{"formula": "hydroxylated α-Al2O3 substrate, (0001) face, bridging OH site density 15.3 nm⁻²", "case": "reaction O-H* + O-Hf(NEtMe)3* → (O)2Hf(NEtMe)2* + HNEtMe (later ligand exchange; following O-H* + Hf(NEtMe)4 → O-Hf(NEtMe)3* + HNEtMe; the grafted Hf is bonded to one O and two OH of the surface), 1.37 nm² slab cell", "xc": "r2SCAN+rVV10", "remark": "this method missed its lab check on barriers", "activation barrier [eV]": 0.01, "reverse barrier from the adsorbed products [eV]": 0.26, "maximum uphill energy along the full pathway through desorption, from any state to any later one [eV]": 1.02}
{"formula": "gaseous GaBr2", "case": "name: gallium dibromide", "xc": "ωB97M-V without VV10//ωB97X-D3(BJ)", "μ [D]": 1.62}
{"formula": "adsorbate-free MgO(100)", "case": "etch step *Mg + *OH + HCl(g) → *Mg-Cl + H2O(g) (HCl turning OH into H2O; once the site has reacted with 1 HCl), periodic slab with a lateral area of 1.41 nm²", "xc": "r2SCAN+rVV10", "length of the new magnesium–chlorine bond in the reaction product [Å]": 2.35}
{"formula": "Sr3In11", "sg": "Immm", "case": "r2SCAN structure, axes a < b < c", "xc": "r2SCAN with spin–orbit coupling", "a-axis ρ₀λ figure of merit in the constant-mean-free-path approximation [×10⁻¹⁶ Ω m²]": 19.8, "ρ₀λ product along b (constant mean free path approximation) [×10⁻¹⁶ Ω m²]": 25.8, "(ρ₀λ)_c, constant mean free path [×10⁻¹⁶ Ω m²]": 21.4, "product of bulk resistivity and electron mean free path ρ_0λ (constant λ, conductivity averaged over directions) [×10⁻¹⁶ Ω m²]": 22.1}
{"formula": "KNbO3 perovskite", "case": "relaxed to zero stress, R3m symmetry, referred to the pseudocubic cell with a ≤ b ≤ c", "xc": "PBEsol on r2SCAN+rVV10 geometries", "remark": "not checked against measurements; one mode may be slightly unstable", "average Born effective charge of K along the a axis [e]": 1.16, "mean potassium dynamical effective charge along the b axis [e]": 1.16, "mean Born effective charge Z*_cc of K [e]": 1.16, "average Born effective charge of Nb along the a axis [e]": 7.98, "mean niobium dynamical effective charge along the b axis [e]": 7.98, "mean Born effective charge Z*_cc of Nb [e]": 7.98}
{"formula": "gaseous OsI3", "case": "name: osmium triiodide", "xc": "r2SCAN-D4//ωB97X-D3(BJ)", "remark": "not checked against measurements", "vertical ionization energy [eV]": 7.99, "AIE [eV]": 7.75, "AEA [eV]": 2.94}
{"formula": "3C-SiC", "sg": "F-43m", "case": "B on Si's site, 3C polytype, charge 0, spin 1/2, about C3v symmetry, nucleus: Si with 4 C at 1.86 to 1.90 Å, 1.86 Å from the atom with the most spin, mean of 3 alike", "xc": "HSE06", "remark": "the isotropic part lacks core polarization", "weakest principal silicon-29 hyperfine coupling [MHz]": 25.9, "²⁹Si hyperfine parameter A_2 (principal values ordered by magnitude) [MHz]": 26.4, "largest-magnitude principal component of A(²⁹Si) [MHz]": 28.2}
{"formula": "gold (Au)", "sg": "Fm-3m", "case": "V on Au's site at the intrinsic stacking fault on (111)", "xc": "RPBE on r2SCAN geometries", "remark": "not checked against measurements", "E_seg at the site nearest the fault plane, negative for binding [eV]": 0.056, "E_seg at the most stable site near the fault, negative for binding [eV]": 0.004}
{"formula": "S-loss channel forming MnS⁻ in DEA to gaseous MnS2", "xc": "PBE0-D3(BJ)//ωB97X-D3(BJ)", "remark": "not checked against measurements; a ground state's spin is unsure", "E_th (thermochemical, 0 K) [eV]": 1.17}
{"formula": "bare (110) face of tungsten", "case": "reaction PhCOOH → C7H5O2* + H* (by C-H scission; PhCOOH = benzoic acid), 1.13 nm² supercell, gas pressure 10 Pa", "xc": "transition-state theory on rev-vdW-DF2//r2SCAN+rVV10", "remark": "this method missed its lab check on sticking probabilities; assumes that the H is carried off; with estimated vibrations", "log10 of the net rate per site in s⁻¹ at 150 °C, ignoring competing reactions": 3.6, "log10 of the net rate per site in s⁻¹ at 250 °C, ignoring competing reactions": 4.3, "log10 of the net rate per site in s⁻¹ at 350 °C, ignoring competing reactions": 4.3, "log10 of the net rate per site in s⁻¹ at 450 °C, ignoring competing reactions": 4.2}
{"formula": "an adlayer of NH3 on Ru(10-15)", "case": "1.35 nm² cell", "xc": "rev-vdW-DF2", "remark": "the program warned about an electronic state", "E_ads per adsorbate at 7.4 nm⁻² (average, negative = bound) [eV]": -0.80}
{"formula": "MoO2Cl2(ads) → MoOCl2(ads) + O(ads) on Si-terminated tetragonal MoSi2(112)", "xc": "harmonic transition-state theory on rev-vdW-DF2", "remark": "this method missed its lab check on barriers", "200 °C forward rate constant, log10(k/s⁻¹)": 8.9, "300 °C forward rate constant, log10(k/s⁻¹)": 9.6, "400 °C forward rate constant, log10(k/s⁻¹)": 10.1, "log10(k_rev/s⁻¹) at 300 °C, per site at unit coverages": 5.8, "log10 of the fraction of gas-phase collisions with the surface that lead to reaction at 300 °C": 0.0}
{"formula": "polar orthorhombic (Pca21) HfO2 with Lu on 12.5% of the cation sites and Ta on 12.5% of the cation sites", "case": "stress-free, Hf24Lu4Ta4O64 SQS supercell, one configuration", "xc": "r2SCAN+rVV10", "crystal volume per cation-sublattice site [Å³]": 33.24, "average polar anion displacement relative to the fluorite structure [Å]": 0.287}
{"formula": "dysprosium sesquioxide (Dy2O3)", "sg": "Ia-3", "case": "Ca-for-Dy substitution, Wyckoff 8a site, 6-fold coordinated by O, mean neighbour distance 2.28 Å", "xc": "r2SCAN with HSE06 band edges", "remark": "a further charge may be stable; this method missed its lab check", "most positive stable charge state [e]": 0.00, "lowest stable charge state [e]": -1}
{"formula": "α-cristobalite SiO2(101) terminated by 4.9 non-geminal single silanol groups per nm²", "case": "reaction Hf-O-H* + ZnEt2 → Hf-O-ZnEt* + C2H6 (next cycle's ligand exchange; following O-H* + HfCl4 → O-HfCl3* + HCl and then O-HfCl3* + H2O → O-HfCl2(OH)* + HCl and then O-HfCl2(OH)* + H2O → O-HfCl(OH)2* + HCl and then O-HfCl(OH)2* + H2O → O-Hf(OH)3* + HCl; the grafted Hf is bonded to one O and one OH of the surface), 1.63 nm² slab cell", "xc": "transition-state theory on r2SCAN+rVV10", "remark": "this method missed its lab check on barriers", "base-10 logarithm of the per-site rate (s⁻¹, per free site) of barrier crossing from the gas at 1 Torr and 100 °C": 1.1, "base-10 logarithm of the per-site rate (s⁻¹, per free site) of barrier crossing from the gas at 1 Torr and 200 °C": 1.0, "base-10 logarithm of the per-site rate (s⁻¹, per free site) of barrier crossing from the gas at 1 Torr and 300 °C": 1.0, "base-10 logarithm of the per-site rate (s⁻¹, per free site) of barrier crossing from the gas at 1 Torr and 400 °C": 0.9, "log10 of the rate constant in s⁻¹ from the adsorbed state at 100 °C": 4.1, "log10 of the rate constant in s⁻¹ from the adsorbed state at 200 °C": 6.0}
{"formula": "polar orthorhombic (Pca21) ZrO2 with Mg on 3.12% of the cation sites and Ta on 6.25% of the cation sites", "case": "stress-free, Zr29Ta2MgO64 SQS supercell, one configuration", "xc": "r2SCAN", "remark": "not checked against measurements", "average high-frequency dielectric constant ε_∞": 5.03}